DFT results

compound	symmetry	method	result
C20H15NS	P21	r²SCAN+rVV10 shifted to the HSE06 gap	index of refraction for b-polarized light (589 nm) 1.79; index of refraction at 21° to the a-axis for a wavelength of 589 nm 1.99; refractive index n for 589 nm light polarised at 30° to the c axis 2.28
Rb3ScNp2Te6	C2/m	r²SCAN+rVV10	density of states effective mass for electrons 0.88 m₀; 300 K effective density of conduction-band states NC 2.1e+19 per cm³; separation between the lowest conduction band and the next one of the same spin 0.13 eV; energy of the opposite-spin conduction band minimum above the CBM 0.25 eV; hole effective mass 0.68 m₀; effective hole mass for density of states calculations 0.52 m₀
La5Sn13	Immm	r2SCAN	average Bader volume per La atom 24.1 Å^3; average Bader volume per Sn atom 31.4 Å^3
BrLi5O6	C2/m	r²SCAN shifted to the HSE06 gap	direct-transition absorption onset at α = 1 × 10⁴ cm⁻¹ 3.89 eV; calculated offset of the absorption onset above the band gap 0.49 eV; direct-transition absorption onset at α = 10 × 10⁴ cm⁻¹ 4.16 eV; direct absorption coefficient at 589 nm 0.00 per μm; ideal PCE at 0.5 μm absorber thickness (direct transitions only) 0.2 %
As3AuTe4Y8	R-3m	r²SCAN+rVV10	average Bader volume per Y atom 16.3 Å^3; average Bader volume per Au atom 37.1 Å^3; average Bader volume per As atom 34.3 Å^3; average Bader volume per Te atom 40.2 Å^3
CaPt2Zn9	I41/amd	r2SCAN	DOS at EF 0.49 per eV per atom
Ca2NiRhSn2	Pmc21	r2SCAN	Ca 3d PDOS at EF (states/eV/Ca atom) 0.30; Ni 3d PDOS at EF (states/eV/Ni atom) 0.49; Rh 4d PDOS at EF (states/eV/Rh atom) 0.50; Sn 5s PDOS at EF (states/eV/Sn atom) 0.030; Sn 5p PDOS at EF (states/eV/Sn atom) 0.51
Cl6KPuTl	Cc	r²SCAN+U	atomic volume 30.2 A^3/atom
Ce5O4N	I4/m	HSE06	largest unsigned sphere-projected magnetic moment among cerium sites 0.93 μB
Be2(BO3)(OH)·H2O	P1	r²SCAN+rVV10	electron effective mass along a direction 3° from the reciprocal axis c* 0.50 m₀; electron effective mass at 18° from the normal to the ac plane 0.56 m₀; electron effective mass me* at 18° from a 0.58 m₀
LuNiP	P63/mmc	HSE06	calculated band-gap energy 0.00 eV
Pd4SnTe	Cmcm	r2SCAN	density of states at the Fermi level with spin-orbit coupling 0.32 per eV per atom